DFT-r2SCAN run on Ni5Pt (space group P4/mmm) finished: imaginary dielectric function ε2 (interband only) at 0.5 eV = 54, imaginary dielectric function ε2 (interband only) at 0.75 eV = 36, imaginary dielectric function ε2 (interband only) at 1 eV = 35, imaginary dielectric function ε2 (interband only) at 1.25 eV = 37, imaginary dielectric function ε2 (interband only) at 1.5 eV = 32, imaginary dielectric function ε2 (interband only) at 2 eV = 19
DFT-r2SCAN run on CaRh4In3 (space group P4/mmm) finished: imaginary dielectric function ε2 (interband only) at 3 eV = 11, imaginary dielectric function ε2 (interband only) at 5 eV = 6.9
DFT-r2SCAN run on ZrCu7Ga5 (space group Imm2) finished: imaginary dielectric function ε2 (interband only) at 3 eV = 20, imaginary dielectric function ε2 (interband only) at 5 eV = 8.8
DFT-r2SCAN run on TmPdAl (space group Pnma) finished: imaginary dielectric function ε2 (interband only) at 3 eV = 8.6, imaginary dielectric function ε2 (interband only) at 5 eV = 6.6
DFT-r2SCAN run on Mg6Rh5Zn (space group Immm) finished: imaginary dielectric function ε2 (interband only) at 3 eV = 7.7, imaginary dielectric function ε2 (interband only) at 5 eV = 5.4
DFT-r2SCAN run on BaPdZn3 (space group Cmcm) finished: imaginary dielectric function ε2 (interband only) at 3 eV = 8.7, imaginary dielectric function ε2 (interband only) at 5 eV = 4.7
r²SCAN+rVV10 run on Sr2Ag2BiAs (space group P-6m2) finished: imaginary dielectric function ε2 (interband only) at 3 eV = 14, imaginary dielectric function ε2 (interband only) at 5 eV = 6.1
DFT-r2SCAN run on LaYZn2Ge2 (space group P63/mmc) finished: imaginary dielectric function ε2 (interband only) at 0.5 eV = 13, imaginary dielectric function ε2 (interband only) at 0.75 eV = 44, imaginary dielectric function ε2 (interband only) at 1 eV = 13, imaginary dielectric function ε2 (interband only) at 1.25 eV = 11, imaginary dielectric function ε2 (interband only) at 1.5 eV = 20, imaginary dielectric function ε2 (interband only) at 2 eV = 24
DFT-r2SCAN run on ScFeAl (space group Imma) finished: imaginary dielectric function ε2 (interband only) at 0.5 eV = 59, imaginary dielectric function ε2 (interband only) at 0.75 eV = 45, imaginary dielectric function ε2 (interband only) at 1 eV = 33, imaginary dielectric function ε2 (interband only) at 1.25 eV = 25, imaginary dielectric function ε2 (interband only) at 1.5 eV = 21, imaginary dielectric function ε2 (interband only) at 2 eV = 16
DFT-r2SCAN run on V12Rh3Ga (space group Pmmm) finished: imaginary dielectric function ε2 (interband only) at 3 eV = 18, imaginary dielectric function ε2 (interband only) at 5 eV = 9.9
DFT-r2SCAN run on Co2ZnAl3 (space group P4/mmm) finished: imaginary dielectric function ε2 (interband only) at 0.5 eV = 50, imaginary dielectric function ε2 (interband only) at 0.75 eV = 35, imaginary dielectric function ε2 (interband only) at 1 eV = 41, imaginary dielectric function ε2 (interband only) at 1.25 eV = 41, imaginary dielectric function ε2 (interband only) at 1.5 eV = 32, imaginary dielectric function ε2 (interband only) at 2 eV = 21
DFT-r2SCAN run on La5RuAg2 (space group Pbam) finished: imaginary dielectric function ε2 (interband only) at 3 eV = 11, imaginary dielectric function ε2 (interband only) at 5 eV = 5.3